elemental silicon (Fd-3m), Mo_Si at a 60-degree perfect dislocation, Burgers vector 1/2⟨110⟩, line along ⟨110⟩, glide plane (111), core structure: glide set, with a 5/7 ring and its core atoms paired along the line, one defect per 15.4 Å of line by HSE06 on r²SCAN geometries (remark: the same calculation in r2SCAN missed its lab check) => binding energy to the dislocation (positive if they attract, charge 0) 1.04 eV
gallium(III) arsenide (F-43m), interstitial H at the As core of the 60° perfect dislocation, Burgers vector 1/2⟨110⟩, line along ⟨110⟩, glide plane (111), core structure: glide set, with a 5/7 ring and a single period, one defect per 16.0 Å of line by HSE06 on r²SCAN geometries (remark: the same calculation in r2SCAN missed its lab check in Si; includes the potential of a charged line, which depends on the cell) => binding energy to the dislocation (positive if they attract, Fermi level 0.17 eV above the valence band) 1.40 eV, binding energy to the dislocation (positive if they attract, Fermi level 1.08 eV above the valence band) 1.07 eV